First-principles data

Formula; Case; Theory; Remark; Cation ⟨q_Bader⟩ in cation layer 7 [e]; Cation ⟨q_Bader⟩ in cation layer 8 [e]
short-circuited TiN(111)/wz-Al0.67Sc0.33N(0001)/TiN(111) heterostructure with each electrode terminated by its Ti plane; 8 cation planes thick, ordered alloy with zigzag chains of the rarer cation, rock-salt TiN strained to fit the film, single domain, with Si in place of all the outermost cations at its top interface, polarized away from the top interface, planes counted from the interface that the polarization points away from; r²SCAN+rVV10; "not checked against measurements; the electrode is strained by up to 5.6%; an interface reacted"; 2.22; 1.71